First-principles data

1. monoclinic HfO2 (P21/c), Al on Hf's site next to interstitial Cu, charge +3, spin 1/2, about C1 symmetry, nucleus: Cu with 5 O at 1.80 to 2.36 Å, 1 Al at 2.53 Å and 1 Hf at 2.68 Å, part of the defect, 3.24 Å from the atom with the most spin: r2SCAN on HSE06 geometries net spin on the atom (in its Voronoi cell) 0.001 electrons
2. amorphous SiO2 with a surface OH concentration of 4.1 × 10¹⁴ cm⁻², etch step (*O)Si(OH)3 + H2O(g) + H2O(g) → *OH + H2O(g) + Si(OH)4(g) (H2O breaking the last Si-O back bond, with a second H2O as the proton's relay; once the site has reacted with 1 H2O), four-coordinate silicon site, initial bond distances to oxygen 1.61, 1.62, 1.63 and 1.64 Å, 1.45 nm² cell: HSE06-D3(BJ)//r2SCAN+rVV10 (remark: not checked against measurements; one patch of a glass that a learned potential made; one site of one small amorphous model; the surface is metastable, as it has a lower form) co-adsorption energy of both molecules before reaction (negative if bound) -1.31 eV, reaction energy (from the separated reactants to the separated products) 0.84 eV, reaction energy (from the separated reactants to the separated products, at the best site found) 0.77 eV, reaction energy (from the separated reactants to the adsorbed products, before desorption) -0.88 eV, desorption energy of both gaseous products 1.72 eV